- Hf₃CN in R3̄, (011̄5) face: r²SCAN surface energy per unit area 2.37 J m⁻²
- ZnSiS3 in P42/mnm, start: r²SCAN: GW (G0W0@r²SCAN) calculated electronic band gap 4.76 eV
- In₂Te in P3̄m1, spin-orbit: if heavy: the Boltzmann equation for a metal (on r²SCAN's electron-phonon coupling, with PBEsol's spin-orbit correction) ρ_ph(300 K) from r2SCAN with any SOC correction 33.71 μΩ cm, minimum over directions of the phonon-limited resistivity ρ at 300 K (r2SCAN, with SOC correction if any) 28.08 μΩ cm, ρ_max/ρ_min over directions (r2SCAN, SOC-corrected where applicable) 1.33, electron λ_mfp (300 K, r2SCAN, any SOC correction applied) 7.7 nm, Drude momentum relaxation time of electrons at 300 K in r2SCAN, with any spin-orbit coupling correction included 7.4 fs, electrical resistivity of a square nanowire 8 nm wide at 300 K (r2SCAN, with any SOC correction) 53.4 μΩ cm
- SnPbGe₂Te₄ in R3m, temperature: 600, bands: hse06, carriers: holes, doping: 19: phonons at Γ and the response to a field (r²SCAN+rVV10) AMSET input static dielectric constant ε_0 195.9, effective polar optical phonon energy ħω_po 17 meV
- Ra₂BaCoO₆ in C2/c: r²SCAN+U ρ 6.78 g/cm^3, decomposition energy ΔE_d (compound minus competing phases) 50 meV per atom
- VRuO₄ in Cmmm: r²SCAN ρ 5.90 g/cm^3, decomposition energy ΔE_d (compound minus competing phases) 35 meV per atom, atomisation energy per atom 5.60 eV per atom, total DOS at the Fermi energy 0.45 per eV per atom
- trifluorosulfonium tetrafluoroborate in P2₁/m: r²SCAN+rVV10 magnetic moment 0.00 μB/atom
- yttrium zirconate pyrochlore: r²SCAN0 (remark: without LO-TO splitting) highest optical phonon frequency at Γ 806 cm-1
- Sn₃CsAs₃ in Pnma, temperature: 900, bands: hse06, carriers: electrons, doping: 19: r²SCAN's bands fitted to HSE06's (with spin-orbit coupling) input bandgap (HSE06+SOC) 1.34 eV
- Zn₈MgCa₅O₂N₈ in R3̄m: r²SCAN volume per atom 12.2 Å3/atom
- Tc₃Mo₂Nb₃ in Pmmm: r²SCAN volume per atom 15.9 Å3/atom
- MgMnB4 in Pbam, double counting: fixed, bands: r2scan, kelvin: 600: r²SCAN+DMFT at 600 K with a fixed double counting, paramagnetic, with an assumed rate for phonons dc resistivity ρ at T = 600 K (DMFT) 395 μΩ cm
- Al₃Zr₃N in Fd3̄m: phonons alone in r²SCAN, at 300 K electron λ_mfp (300 K, r2SCAN, any SOC correction applied) 3.9 nm, ρ_ph(300 K) from r2SCAN with any SOC correction 74.17 μΩ cm
- magnesium polonide in R3̄m: r²SCAN shear modulus G 20 GPa, Young's modulus E 52 GPa
- Os4AlSi3 in P4/mmm, (111) surface: r²SCAN surface energy per unit area 2.40 J m⁻²
- silicon carbide in P4₂/mnm: HSE calculated electronic band gap 2.95 eV; vs experiment: SiC (phase not stated): band gap = 2.86 eV (single crystal, 300 K, optical absorption)
- FeAl4N5 in I-4: r²SCAN α_V/3 at 300 K (r2SCAN, full QHA) 3.2 ppm/K, fraction of the positive contribution to thermal expansion canceled by modes with negative Grüneisen parameters at 300 K (r2SCAN) 1 %, phonon thermal conductivity divided by linear expansion coefficient at 300 K from r2SCAN 36.33 MW/m
- TcNb₅Hf₂ in Pmm2, (001) face: r²SCAN surface energy per unit area 2.23 J m⁻²
- Sr2PH in P21/c, (11-1) surface: r²SCAN+rVV10 surface energy per unit area 0.70 J m⁻²
- Hf₄C₃Cl₂ in P3̄m1: r²SCAN+D4 volume per atom 15.5 Å3/atom
- V₃Nb₃O₈ in P2/m: r²SCAN+U bulk modulus 170 GPa
- Pb₂Si₃O₁₂Te₂ in P2₁3, temperature: 300: r²SCAN κ_ph ∥ c (300 K, BTE, r2SCAN) 1.64 W/mK
- Ca₄O₂F₆ in Cmmm: r²SCAN+rVV10 bulk modulus 93 GPa
- TiMoTeSeS2 in P-3m1: rev-vdW-DF2 magnetic moment 0.00 μB/atom